{"compound": "neutral hydrolysis of the Si-O bond of Si(C6H5)(OH)2-OSiH3 in water (cluster model of a low-k film or silane monolayer)", "system": "3 further explicit waters, in pure water, associative path", "method": "ωB97M-V/C-PCM//B3LYP-D4", "remark": "this method missed its lab check", "effective activation Gibbs energy at 25 °C (maximum rise above the lowest preceding minimum, reactants included) [kJ/mol]": 96.4, "common logarithm of the transition-state theory (TST) rate per bond per second in pure water at 25 °C": -4.1}
{"compound": "the aqueous oxidation of the Si-P bond of SiH2(OH)-PH2 (a cluster model of phosphorus-doped silicon) by H2SO5", "system": "3 further explicit waters, etchant at 1 mol/L, its parts already together, multistep oxidation", "method": "ωB97M-V/C-PCM//B3LYP-D4", "remark": "this method missed its lab check; B3LYP-D4 and ωB97M-V disagree, so the saddle may be misplaced", "effective activation Gibbs energy at 25 °C (maximum rise above the lowest preceding minimum, reactants included) [kJ/mol]": 88.0, "log10 of the Eyring rate constant per bond (s⁻¹) at 25 °C and 1 M preassociated etchant": -2.6}
{"compound": "aqueous cleavage of the Ge-Ge bond of GeH3-GeH3 (a cluster model of germanium) by OH⁻ with N(CH3)4⁺", "system": "3 further explicit waters, etchant at 1 mol/L, its parts already together, direct path with no adduct", "method": "ωB97M-V/C-PCM//B3LYP-D4", "remark": "this method missed its lab check; a structure keeps a stray imaginary mode; ωB97M-V's barriers for Ge and SiGe are far above those from measured etch rates", "effective activation Gibbs energy at 25 °C (maximum rise above the lowest preceding minimum, reactants included) [kJ/mol]": 89.5, "log10 of the Eyring rate constant per bond (s⁻¹) at 25 °C and 1 M preassociated etchant": -2.9}
{"compound": "Si–C bond cleavage by HF in the low-k organosilicate cluster model Si(OH)3-CH3 in aqueous solution", "system": "2 further explicit waters, etchant at 1 mol/L, associative path", "method": "DLPNO-CCSD(T)/CBS//B3LYP-D4 plus ωB97M-V/SMD solvation", "remark": "this method missed its lab check", "effective activation Gibbs energy at 25 °C (maximum rise above the lowest preceding minimum, reactants included) [kJ/mol]": 179.2, "log10 of the per-bond transition state theory rate in s⁻¹ at 25 °C in 1 M etchant": -18.6}
{"compound": "aqueous cleavage of the Si-O bond of Si(OH)3-OB(OH)3⁻ (a cluster model of borosilicate glass) by H3PO4 with H3O⁺", "system": "3 further explicit waters, etchant at 1 mol/L, its parts already together, a second alternative to the lowest path found, associative path", "method": "ωB97M-V/C-PCM//B3LYP-D4", "remark": "this method missed its lab check", "effective activation Gibbs energy at 25 °C (maximum rise above the lowest preceding minimum, reactants included) [kJ/mol]": 56.3}
{"compound": "wet-etch step in which H3PO4 and H3O⁺ in water jointly break the Si-O bond of the SiO2 cluster model SiF3-OSi(OH)3", "system": "3 further explicit waters, etchant at 1 mol/L, its parts already together, a second alternative to the lowest path found, associative path", "method": "ωB97M-V/SMD//B3LYP-D4", "remark": "this method missed its lab check", "effective activation Gibbs energy at 25 °C (maximum rise above the lowest preceding minimum, reactants included) [kJ/mol]": 65.5}
{"compound": "breaking of the Si-N bond by HF2⁻(aq) in SiN_x modeled as the cluster SiF3-NHSiF3", "system": "3 further explicit waters, etchant at 1 mol/L, an alternative to the lowest path found, associative path", "method": "LC-ωPBE-D3(BJ)/SMD//B3LYP-D4", "remark": "this method missed its lab check; ωB97M-V's Si-N barriers are far below those from measured etch rates", "effective activation Gibbs energy at 25 °C (maximum rise above the lowest preceding minimum, reactants included) [kJ/mol]": 37.7}
{"compound": "the aqueous cleavage of the W-O bond of WO2(OH)-OWO2OH (a cluster model of WO3) by NH3", "system": "3 further explicit waters, etchant at 1 mol/L, a path on which the metal first binds the new group", "method": "LC-ωPBE-D3(BJ)/SMD//B3LYP-D4", "remark": "this method missed its lab check; the metal has fewer neighbors than in many solids, so may react far more easily than its film; the metal may hold too few waters; ωB97M-V's barriers on metals are below measured ones; forms with a further bridge, which can be much lower, were left out", "effective activation Gibbs energy at 25 °C (maximum rise above the lowest preceding minimum, reactants included) [kJ/mol]": 58.5, "log10 of the per-bond transition state theory rate in s⁻¹ at 25 °C in 1 M etchant": 2.5}